{"compound": "Ga6O14Sr5", "space_group": "P2_1/c", "method": "HSE06, of the electrons alone, at long wavelengths", "double refraction": 0.010, "refr. index": 1.764}
{"compound": "MgAl2O4 spinel", "space_group": "Fd-3m", "method": "r2SCAN, of the electrons alone, at long wavelengths", "double refraction": 0.000, "refr. index": 1.703, "observed": "refractive index = 1.72 (spinel, visible light)"}
{"compound": "Li11TiSb5", "space_group": "Cm", "method": "r2SCAN, of the electrons alone, at long wavelengths", "double refraction": 0.214, "refr. index": 3.227}
{"compound": "pyrochlore neodymium tin oxide", "method": "r2SCANh, of the electrons alone, at long wavelengths", "double refraction": 0.000, "refr. index": 1.991}
{"compound": "Cd2CsI5", "space_group": "P2_1/m", "method": "r2SCAN, of the electrons alone, at long wavelengths", "double refraction": 0.064, "refr. index": 1.992}
{"compound": "O9Sr4Ta2", "space_group": "P-3c1", "method": "r2SCANh, of the electrons alone, at long wavelengths", "double refraction": 0.038, "refr. index": 1.854}
{"compound": "Ca3Bi2Te6", "space_group": "R-3m", "method": "r2SCANh, of the electrons alone, at long wavelengths", "double refraction": 0.603, "refr. index": 3.132}
{"compound": "BaNi4O8", "space_group": "R-3m", "method": "HSE06, on the structure from r2SCAN+U, of the electrons alone, at long wavelengths", "double refraction": 0.963, "refr. index": 2.389}
{"compound": "Ba3Ge2Sb4", "space_group": "P21/c", "method": "r2SCAN, of the electrons alone, at long wavelengths", "double refraction": 0.337, "refr. index": 3.472}
{"compound": "Cu2Nb8O21", "space_group": "C2/m", "method": "r2SCAN, of the electrons alone, at long wavelengths", "double refraction": 0.180, "refr. index": 2.721}
{"compound": "layered α-lithium metaaluminate", "method": "r2SCANh, of the electrons alone, at long wavelengths", "double refraction": 0.047, "refr. index": 1.691, "observed": "LiAlO2 (phase not stated): refractive index = 1.6223 (at 589 nm, middle principal value)"}
{"compound": "BeHgS2", "space_group": "I-42d", "method": "r2SCAN, of the electrons alone, at long wavelengths", "double refraction": 0.151, "refr. index": 2.584}
{"compound": "CdGe2P4Zn", "space_group": "I-4", "method": "r2SCANh, of the electrons alone, at long wavelengths", "double refraction": 0.028, "refr. index": 3.152}
{"compound": "Ba3O4Zn", "space_group": "Pnma", "method": "HSE06, of the electrons alone, at long wavelengths", "double refraction": 0.007, "refr. index": 1.992}
{"compound": "calcite-type ScBO3", "space_group": "R-3c", "method": "r2SCAN0, of the electrons alone, at long wavelengths", "double refraction": 0.073, "refr. index": 1.807, "observed": "refractive index = 1.872 (calcite type, in the basal plane)"}
{"compound": "ilmenite-type MgMnO3", "method": "HSE06, on the structure from r2SCAN+U, of the electrons alone, at long wavelengths", "double refraction": 0.328, "refr. index": 2.229}